First-principles data

Crystal & Space group & Case & Functional & Remark & Spin density integrated over the atom's Voronoi cell [electrons] \\
\hline
4H-SiC & P63mc & Pt on Si's site, 4H polytype, charge 0, spin 1, on the hexagonal site of Si, about Cs symmetry, nucleus: Si with 4 C at 1.85 to 1.89 Å, 3.13 Å from the atom with the most spin, mean of 2 alike & DD-PBE0 on HSE06 geometries & the ground state is unsure & 0.027 \\
hexagonal lanthanum oxide & - & Hf-vacancy pair (Hf$_{La}$–v$_{La}$), charge -1, spin 1/2, about C1 symmetry, nucleus: Hf with 6 O at 2.07 to 2.15 Å, part of the defect, 3.37 Å from the atom with the most spin & PBEsol on HSE06 geometries & this charge is never the stable one; not fully relaxed & -0.004 \\